Computed values

bare Ag(111), ordered monolayer of the thiol C12H10S (R-SH → RS* + ½ H2, R = biphenyl-4-yl), 3.47 molecules per nm², 1 per cell | optB88-vdW on rev-vdW-DF2 geometries (remark: not checked against measurements; without the metal adatoms that real thiolates bind) | SAM formation energy per molecule vs the unfunctionalized surface and gas-phase precursor (negative if exothermic): -1.68 eV
Be<sub>12</sub>Ta (I4/mmm), r2SCAN structure | LAK | ballistic conductance per unit area across the (001) plane: 0.610 ×10¹⁵ S/m² | ballistic conductance per unit area across the (100) plane: 0.400 ×10¹⁵ S/m² | ballistic conductance per unit area across the (110) plane: 0.422 ×10¹⁵ S/m² | ballistic conductance per unit area across the (101) plane: 0.565 ×10¹⁵ S/m² | ballistic conductance per unit area across the (111) plane: 0.537 ×10¹⁵ S/m²
Ag–Te pair (neutral atoms, isolated), lowest electronic state found, head-on collision, by centre-of-mass energy | scalar-relativistic ωB97M-V (remark: not checked against measurements) | minimum internuclear distance at a collision energy of 1000 eV: 0.723 Å | minimum internuclear distance at a collision energy of 3000 eV: 0.523 Å
diamond (C), Sb<sub>C</sub>, charge +1, no free-carrier scattering, 1e20 defects/cm³ | r2SCAN + T-matrix and Boltzmann transport (remark: this method missed its lab check on dopants that give free carriers) | lattice thermal conductivity κ<sub>L</sub> at 300 K for a boundary mean free path of 20 nm: 61.6 W m-1 K-1 | lattice thermal conductivity κ<sub>L</sub> at 300 K for a boundary mean free path of 100 nm: 162 W m-1 K-1 | lattice thermal conductivity κ<sub>L</sub> at 300 K for a boundary mean free path of 1000 nm: 287 W m-1 K-1
amorphous oxide of In and Zn in the atomic ratio 1:5, O atom (bonded to 1 In and 3 Zn; 2.96 Å from the defect) (the lower in coupling of 2 such) at an O vacancy holding one H (charge +1; as H on metal; the missing O was bonded to 4 Zn; nearest metals Zn at 1.9 Å, Zn at 2.0 Å, Zn at 2.0 Å, Zn at 2.8 Å and Zn at 3.1 Å) | LAK on r2SCAN geometries (remark: such values missed their lab check; a learned potential made the glass) | ¹⁷O quadrupole coupling constant (C_Q): -1.54 MHz
underdense amorphous InGaZnO<sub>4</sub> of density 5.53 g/cm³, O atom (bonded to 3 In and 1 Zn at 2.04 to 2.55 Å), defect-free, quenched sample 8 | LAK on r2SCAN geometries (remark: such values missed their lab check; a learned potential made the glass) | ¹⁷O quadrupole coupling constant (C_Q): 2.46 MHz
gas-phase reaction Ru(cyclo[CHCHCHCHN])(EtCp) + Si(NH2)4 → Ru(NHSi(NH2)3)(EtCp) + cyclo[CHCHCHCHNH], second reactant: a molecular model of an amino group; surface modeled: silicon nitride | transition-state theory with Eckart tunneling on PW6B95-D3(BJ)//ωB97X-D3(BJ) (remark: not checked against measurements; another of the model's groups binds in the highest saddle, which may lie too low) | log10 k<sub>HPL</sub> at 100 °C (k in cm³/molecule/s): -29.7 | log10 k<sub>HPL</sub> at 200 °C (k in cm³/molecule/s): -26.7 | log10 k<sub>HPL</sub> at 300 °C (k in cm³/molecule/s): -24.8 | log10 k<sub>HPL</sub> at 400 °C (k in cm³/molecule/s): -23.4
bare C54-TiSi2(001), reaction Ru(dmbd)(CO)3 → C9H9O3Ru* + H* (by C-H scission; Ru(dmbd)(CO)3 = tricarbonyl(2,3-dimethylbutadiene)ruthenium), 1.57 nm² cell | RPBE//r2SCAN+rVV10 (remark: not checked against measurements; other bonds change too; the slab has a lower form) | E(adsorbed products) − E(separated reactants): 0.60 eV